DFT results

compound	theory	remark	result
PdCoO<sub>2</sub>(0001) [R-3m] on Pd<sub>2</sub>Ge(11-21) [P-62m]	r2SCAN+rVV10	-	W<sub>sep</sub> 4.03 J m⁻²; shortest distance across the interface 2.37 Å; work function difference (PdCoO<sub>2</sub> minus Pd<sub>2</sub>Ge) -0.47 eV
Ti<sub>5</sub>Al<sub>2</sub>C<sub>3</sub>(0001) [R-3m]/Ge<sub>3</sub>N<sub>4</sub>(10-10) [P31c] interface	r2SCAN+rVV10 with HSE06 band edges	this method failed a lab check: a barrier's change between two metals on one substrate	n-type Schottky barrier height 0.80 eV; p-type Schottky barrier height 3.03 eV
CuTe(001) [Pmmn] on BN(110) [F-43m]	r2SCAN+rVV10	this method failed a lab check: work of separation	W<sub>sep</sub> 0.31 J m⁻²
Au3In on InAlP2(001)	r2SCAN	-	interface energy per unit area 0.34 J m⁻²
Pnma Ca2Si(011) on F-43m ZnTe(110)	r2SCAN+rVV10	-	W<sub>sep</sub> 1.30 J m⁻²; shortest distance across the interface 2.28 Å; interface dipole (ID) -2.18 eV
Ru<sub>3</sub>Sr on a-HfO<sub>2</sub>	r2SCAN	a learned potential made the glass	workfunction of the detached gate metal 2.561 eV; work of separation with slabs frozen at the interface geometry 2.386 J m⁻²
BaS(100) [Fm-3m] on SrAgP(10-12) [P6<sub>3</sub>/mmc]	r2SCAN+rVV10	-	W<sub>sep</sub> 0.76 J m⁻²; shortest distance across the interface 2.62 Å; interface dipole (ID) -1.33 eV
CoSi<sub>2</sub>/Si(001), with Ba segregation	r2SCAN	-	interface energy per unit area 1.12 J m⁻²